Simulation summary

m-ZrO2, complex of substitutional Sr on the Zr site and substitutional Nb on the Zr site, charge 0, spin 1/2, about C1 symmetry, nucleus: Zr with 7 O at 1.98 to 2.49 Å, 2.1 Å from the atom with the most spin
functional: HSE06
remark: this charge is never the stable one; the isotropic part lacks core polarization
b(⁹¹Zr) (axial hf coupling, A∥ = a + 2b): -0.91 MHz

HfZrO4 (space group Pc), Ta on Hf's site next to interstitial H, polar orthorhombic phase, Hf and Zr in alternate (001) planes, charge -1, spin 1/2, about C1 symmetry, nucleus: Zr with 7 O at 2.03 to 2.27 Å, 3.42 Å from the atom with the most spin
functional: r2SCAN on HSE06 geometries
remark: hardly checked against measurements for such a metal; the isotropic part lacks core polarization; in a test radical the isotropic part was over 25% off the all-electron value
b(⁹¹Zr) (axial hf coupling, A∥ = a + 2b): 0.64 MHz